PBEsol predicts that the (11-20) surface of Ti2CO in R-3m (7.5 Å film) has a mean nearest-neighbor separation of 2.039 angstrom, an extent of the slab's atomic coordinates along the surface normal of 6.094 angstrom and a minimum atomic pair distance r_min of 2.002 angstrom.
PBEsol gives the (100) surface of bct Sn in I4/mmm (11.9 Å film) a mean nearest-neighbor separation of 3.171 angstrom, an extent of the slab's atomic coordinates along the surface normal of 9.678 angstrom and a minimum atomic pair distance r_min of 3.145 angstrom.
PBEsol gives the (110) AlAg2Sc surface in Fm-3m (4.6 Å film) a mean nearest-neighbor separation of 2.737 angstrom, an extent of the slab's atomic coordinates along the surface normal of 2.422 angstrom and a minimum atomic pair distance r_min of 2.724 angstrom.
r²SCAN gives the (001) B27 TiSi surface (7.4 Å film) a mean nearest-neighbor separation of 2.450 angstrom, an extent of the slab's atomic coordinates along the surface normal of 6.585 angstrom and a minimum atomic pair distance r_min of 2.358 angstrom.